a-InGaZnO4 cooled at a rate of 270 × 10¹² K/s, O atom (bonded to 1 In and 3 Zn; 2.89 Å from the defect) at interstitial H (charge -1; as a hydroxyl; nearest metals Ga at 2.4 Å, In at 2.5 Å, Zn at 2.6 Å, In at 2.7 Å and Zn at 2.7 Å) by HSE06 on r2SCAN geometries (remark: such values missed their lab check; a learned potential made the glass; it may ionize in a larger cell; metals trap two of the electrons, and in HSE06 such forms are almost never as stable as charge +1; includes a lasting rearrangement of the glass) => oxygen-17 quadrupolar coupling C_Q 2.22 MHz